| compound | system | functional | remark | result |
|---|---|---|---|---|
| amorphous In-Ga-Zn oxide (In:Ga:Zn = 4:1:1) | Ga atom (neighbours O at 1.83, 1.84, 1.84 and 1.89 Å; nearest metal Zn at 2.98 Å; 2.34 Å from the defect) at interstitial H (charge 0; as H on metal; nearest metals Zn at 1.8 Å, Zn at 2.3 Å, Zn at 2.3 Å, Ga at 2.3 Å and Ga at 2.5 Å) | LAK on r2SCAN geometries | a learned potential made the glass; the structure isn't a minimum in HSE06; this form is never the stable one in HSE06 | integrated s spin density within the atom's PAW sphere -0.003 electrons; p spin population ρ_p inside the atom's PAW sphere -0.005 electrons; on-site d spin population (PAW sphere) 0.002 electrons |
| amorphous Ga-Zn oxide (Ga:Zn = 1:5) | Zn atom (neighbours O at 1.89 and 1.97 Å; H at 1.58 Å; nearest metal Zn at 3.16 Å; 1.58 Å from the defect) at an O vacancy holding one H (charge 0; as H on metal; the missing O was bonded to 1 Ga and 3 Zn; nearest metals Ga at 1.7 Å, Zn at 2.1 Å, Zn at 2.1 Å, Zn at 2.5 Å and Ga at 3.2 Å) | LAK on r2SCAN geometries | a learned potential made the glass; this form is never the stable one in HSE06 | integrated s spin density within the atom's PAW sphere -0.004 electrons; p spin population ρ_p inside the atom's PAW sphere 0.010 electrons; on-site d spin population (PAW sphere) 0.011 electrons |
| amorphous oxide with a metal composition of In:Ga:Zn = 2:1:2 | In atom (neighbours O at 2.08, 2.13, 2.13, 2.17, 2.34 and 2.50 Å; nearest metal Ga at 2.88 Å; 5.6 Å from the defect) at an O vacancy (charge +1; the missing O was bonded to 1 In, 1 Ga and 1 Zn; nearest metals In at 2.1 Å, Zn at 2.2 Å, Ga at 2.5 Å, Zn at 3.4 Å and Zn at 3.5 Å) | LAK on r2SCAN geometries | a learned potential made the glass; it may ionize in a larger cell; this form is never the stable one in HSE06 | integrated s spin density within the atom's PAW sphere 0.003 electrons; p spin population ρ_p inside the atom's PAW sphere 0.002 electrons; on-site d spin population (PAW sphere) 0.001 electrons |
| amorphous InGaZnO4 of low density (5.24 g/cm³) | O atom (neighbours Ga at 1.84 Å (which has 3 O), Ga at 1.85 Å (4 O), Zn at 2.13 Å (4 O); 3.32 Å from the defect) at an O vacancy (charge +1; the missing O was bonded to 2 Ga and 1 Zn; nearest metals Ga at 1.8 Å, Zn at 2.1 Å, Ga at 2.7 Å, Zn at 3.1 Å and Zn at 3.6 Å) | HSE06 on r2SCAN geometries | a learned potential made the glass; this form is never the stable one in HSE06 | integrated s spin density within the atom's PAW sphere 0.005 electrons; p spin population ρ_p inside the atom's PAW sphere 0.049 electrons |
| amorphous oxide with a metal composition of In:Ga:Zn = 4:2:3 | In atom (neighbours O at 2.08, 2.12, 2.24, 2.26, 2.27 and 2.35 Å; nearest metal In at 2.89 Å; 5.55 Å from the defect) at an O vacancy holding one H (charge 0; as H on metal; the missing O was bonded to 2 In and 1 Zn; nearest metals In at 1.8 Å, Zn at 2.0 Å, In at 2.2 Å, In at 3.5 Å and Ga at 3.5 Å) | LAK on r2SCAN geometries | a learned potential made the glass; it may ionize in a larger cell; this form is never the stable one in HSE06 | integrated s spin density within the atom's PAW sphere 0.002 electrons; p spin population ρ_p inside the atom's PAW sphere 0.002 electrons; on-site d spin population (PAW sphere) 0.001 electrons |
| amorphous Ga-Zn oxide (Ga:Zn = 5:1) | Ga atom (neighbours O at 1.85, 1.91 and 1.92 Å; nearest metal Zn at 2.86 Å; 1.63 Å from the defect) with the most spin in its sphere at an O vacancy (charge +1; the missing O was bonded to 3 Ga; nearest metals Ga at 1.6 Å, Ga at 2.7 Å, Ga at 2.8 Å, Ga at 3.1 Å and Ga at 3.4 Å) | HSE06 on r2SCAN geometries | a learned potential made the glass; this form is never the stable one in HSE06 | integrated s spin density within the atom's PAW sphere 0.208 electrons; p spin population ρ_p inside the atom's PAW sphere 0.137 electrons; on-site d spin population (PAW sphere) 0.001 electrons |
| amorphous In-Ga-Zn oxide (In:Ga:Zn = 1:3:6) | Zn atom (neighbours O at 1.87, 2.00, 2.12, 2.18 and 2.33 Å; nearest metal Zn at 2.88 Å; 2.84 Å from the defect) at interstitial H (charge 0; as H on metal; nearest metals Zn at 1.7 Å, Zn at 1.7 Å, Ga at 2.8 Å, Zn at 2.8 Å and Zn at 3.1 Å) | r2SCAN | a learned potential made the glass; the structure isn't a minimum in HSE06; this form is never the stable one in HSE06 | integrated s spin density within the atom's PAW sphere -0.001 electrons; p spin population ρ_p inside the atom's PAW sphere -0.001 electrons; on-site d spin population (PAW sphere) 0.003 electrons |
| amorphous oxide with a metal composition of In:Ga:Zn = 2:1:1 | In atom (neighbours O at 2.13, 2.16, 2.17, 2.17 and 2.26 Å; nearest metal Zn at 2.91 Å; 2.03 Å from the defect) at an O vacancy (charge +1; the missing O was bonded to 1 In and 2 Ga; nearest metals Ga at 1.8 Å, In at 2.0 Å, Ga at 2.2 Å, Zn at 3.4 Å and In at 3.6 Å) | LAK on r2SCAN geometries | a learned potential made the glass; this form is never the stable one in HSE06 | integrated s spin density within the atom's PAW sphere 0.025 electrons; p spin population ρ_p inside the atom's PAW sphere 0.028 electrons; on-site d spin population (PAW sphere) 0.011 electrons |
| amorphous In-Ga oxide (In:Ga = 1:1) | In atom (neighbours O at 2.09, 2.11, 2.11, 2.19 and 2.34 Å; nearest metal In at 3.05 Å; 2.17 Å from the defect) at an O vacancy (charge +1; the missing O was bonded to 2 In and 1 Ga; nearest metals Ga at 2.0 Å, In at 2.1 Å, In at 2.2 Å, Ga at 3.7 Å and In at 3.7 Å) | HSE06 on r2SCAN geometries | a learned potential made the glass; this form is never the stable one in HSE06 | integrated s spin density within the atom's PAW sphere 0.020 electrons; p spin population ρ_p inside the atom's PAW sphere 0.015 electrons; on-site d spin population (PAW sphere) 0.005 electrons |
| amorphous In-Ga-Zn oxide (In:Ga:Zn = 1:3:2) | Zn atom (neighbours O at 1.92, 1.95 and 2.33 Å; H at 1.65 Å; nearest metal Zn at 2.90 Å; 1.65 Å from the defect) at an O vacancy holding one H (charge 0; as H on metal; the missing O was bonded to 1 In, 1 Ga and 1 Zn; nearest metals Zn at 1.8 Å, Ga at 1.8 Å, In at 2.5 Å, Ga at 3.1 Å and Zn at 3.2 Å) | HSE06 on r2SCAN geometries | a learned potential made the glass; this form is never the stable one in HSE06 | integrated s spin density within the atom's PAW sphere -0.001 electrons; p spin population ρ_p inside the atom's PAW sphere 0.013 electrons; on-site d spin population (PAW sphere) 0.013 electrons |
| non-crystalline Ga₂O₃ | Ga atom (neighbours O at 1.81, 1.83, 1.86 and 1.91 Å; nearest metal Ga at 3.02 Å; 2.25 Å from the defect) at an O vacancy (charge +1; the missing O was bonded to 3 Ga; nearest metals Ga at 1.9 Å, Ga at 2.3 Å, Ga at 2.5 Å, Ga at 2.7 Å and Ga at 2.9 Å) | LAK on r2SCAN geometries | a learned potential made the glass; the structure isn't a minimum in HSE06; this form is never the stable one in HSE06 | integrated s spin density within the atom's PAW sphere 0.002 electrons; p spin population ρ_p inside the atom's PAW sphere 0.001 electrons; on-site d spin population (PAW sphere) 0.001 electrons |
| amorphous oxide with a metal composition of In:Ga:Zn = 5:1:3 | In atom (neighbours O at 2.15, 2.17, 2.30, 2.32 and 2.45 Å; nearest metal Zn at 3.15 Å; 2.11 Å from the defect) with the most spin in its sphere at an O vacancy (charge +1; the missing O was bonded to 2 In, 1 Ga and 1 Zn; nearest metals In at 2.1 Å, Zn at 2.3 Å, In at 2.6 Å, In at 3.2 Å and Ga at 3.2 Å) | HSE06 on r2SCAN geometries | a learned potential made the glass; it may ionize in a larger cell; this form is never the stable one in HSE06 | integrated s spin density within the atom's PAW sphere 0.156 electrons; p spin population ρ_p inside the atom's PAW sphere 0.071 electrons; on-site d spin population (PAW sphere) 0.004 electrons |
| amorphous oxide with a metal composition of In:Ga:Zn = 2:3:1 | Ga atom (neighbours O at 1.86, 1.91, 1.93 and 2.16 Å; nearest metal Ga at 2.96 Å; 1.78 Å from the defect) with the most spin in its sphere at an O vacancy (charge +1; the missing O was bonded to 1 In, 2 Ga and 1 Zn; nearest metals Ga at 1.8 Å, Ga at 2.3 Å, In at 2.3 Å, Zn at 2.8 Å and Ga at 3.4 Å) | LAK on r2SCAN geometries | a learned potential made the glass; this form is never the stable one in HSE06 | integrated s spin density within the atom's PAW sphere 0.084 electrons; p spin population ρ_p inside the atom's PAW sphere 0.092 electrons; on-site d spin population (PAW sphere) 0.008 electrons |
| amorphous oxide with a metal composition of In:Ga:Zn = 1:2:1 | In atom (neighbours O at 2.10, 2.21, 2.28 and 2.46 Å; nearest metal Ga at 2.87 Å; 2.55 Å from the defect) with the most spin in its sphere at an O vacancy holding one H (charge 0; as H on metal; the missing O was bonded to 1 In and 2 Ga; nearest metals Ga at 1.9 Å, In at 2.6 Å, Ga at 2.7 Å, In at 3.0 Å and In at 3.6 Å) | LAK on r2SCAN geometries | a learned potential made the glass; this form is never the stable one in HSE06 | integrated s spin density within the atom's PAW sphere 0.244 electrons; p spin population ρ_p inside the atom's PAW sphere 0.097 electrons; on-site d spin population (PAW sphere) -0.009 electrons |
| amorphous In-Ga-Zn oxide (In:Ga:Zn = 1:1:2) | Zn atom (neighbours O at 1.87, 1.99, 2.02 and 2.03 Å; nearest metal Zn at 2.95 Å; 4.84 Å from the defect) at an O vacancy holding one H (charge 0; as H on metal; the missing O was bonded to 2 Ga and 1 Zn; nearest metals In at 1.9 Å, Zn at 2.2 Å, Ga at 2.7 Å, In at 3.0 Å and Ga at 3.1 Å) | HSE06 on r2SCAN geometries | a learned potential made the glass; it may ionize in a larger cell; this form is never the stable one in HSE06 | integrated s spin density within the atom's PAW sphere 0.004 electrons; p spin population ρ_p inside the atom's PAW sphere 0.004 electrons; on-site d spin population (PAW sphere) 0.002 electrons |
| amorphous In-Zn mixed oxide with a molar In-to-Zn ratio of 1:1 | In atom (neighbours O at 2.08, 2.10, 2.13, 2.17 and 2.21 Å; nearest metal In at 3.23 Å; 4.84 Å from the defect) at an O vacancy (charge +1; the missing O was bonded to 2 In and 1 Zn; nearest metals In at 2.0 Å, Zn at 2.1 Å, In at 2.3 Å, In at 3.1 Å and Zn at 3.8 Å) | HSE06 on r2SCAN geometries | a learned potential made the glass; it may ionize in a larger cell; this form is never the stable one in HSE06 | integrated s spin density within the atom's PAW sphere 0.002 electrons; p spin population ρ_p inside the atom's PAW sphere 0.001 electrons; on-site d spin population (PAW sphere) 0.001 electrons |